compound & method & remark & defect formation energy at the boundary minus that of the same defect in bulk NiAl [eV] \\
\hline
diffusion of the interstitial H along the Σ9 (221)[1-10] symmetric tilt grain boundary in CsCl-type NiAl & r²SCAN & not checked against measurements & -0.57 \\